crystal	space group	case	method	remark	result
trigonal K₂PdNiH₆	P-3m1	-	r2SCAN+rVV10	-	density of states N(E) averaged over approximately E_F ± 0.4 eV 0.093 states/eV per atom
(010) orthorhombic TiCu₂ surface	Cmcm	t_film = 9.0 Å	DFT (r2SCAN)	doubtful: it includes the strain energy of another functional's geometry	E_surf 1.8 J/m2
rhombohedral InBiO₂	R-3m	-	hybrid DFT (HSE06)	-	calculated electronic band gap 0.0 eV
rhombohedral In₃GaP₂As₂	R3m	substitutional germanium impurity at the arsenic site (Ge_As) (site 3 of 4), site fraction 1/12	DFT (r2SCAN)	-	calculated electronic gap between occupied and empty levels 0.000 eV
rhombohedral Pb₇S₆Te	R-3m	-	MVS	-	calculated largest eigenvalue gap in the neighborhood of the Fermi level 0.610 eV; calculated electronic gap between occupied and empty levels 0.610 eV
hexagonal Ca₂PtAl₃	P6₃/mmc	neutral interstitial boron atom (Bᵢ), 36-atom supercell, elemental reference states	DFT (r2SCAN)	-	energy of formation 1.6 eV
monoclinic Co₂Ni₃Al₂	C2/m	-	hybrid DFT (HSE06)	doubtful: it includes the strain energy of another functional's geometry	formation enthalpy -0.4 eV atom⁻¹
(110) monoclinic CoTi₂Se₄ surface	C2/m	t_film = 10.0 Å	optB88-vdW	doubtful: it includes the strain energy of another functional's geometry	E_surf 0.8 J/m2
hexagonal Ca₅Ir₃O₁₂	P-62m	substitutional lithium impurity at the calcium site (Li_Ca) (6-fold site), site fraction 1/10	TM	-	density of states N(E) averaged over approximately E_F ± 0.4 eV 0.590 states/eV per atom
(11-20) rhombohedral Pb₂CdSn₂S₅ surface	R-3m	t_film = 6.1 Å	hybrid DFT (HSE06)	-	calculated electronic band gap 0.4 eV
(0001) rhombohedral PtPd₃Bi₈ surface	R-3	t_film = 11.7 Å	hybrid DFT (HSE06)	-	calculated electronic band gap 0.0 eV
monoclinic Zr₃TiMo₄Ge₄	Pm	-	DFT-PBEsol	-	average volume per atom 17 Å3/atom
orthorhombic BaAg₅Ga₂	Immm	-	DFT-PBEsol	-	Debye temperature from elastic constants 194.8 K
(110) cubic WMnFeAl surface	F-43m	t_film = 10.3 Å	MACE-MPA-0 (machine-learned potential)	-	E_surf 2.3 J/m2
monoclinic AsTe₂	P2₁	neutral tellurium-site vacancy (V_Te) (site 1 of 4), calculated in a cell of 36 atoms	DFT (LDA)	-	calculated electronic gap between occupied and empty levels 0.000 eV
orthorhombic Ba₂Al₄Si₃Ge	C222	substitutional arsenic impurity at the silicon site (As_Si) (5-fold site), site fraction 1/9	DFT (r2SCAN)	-	substitution energy -0.3 eV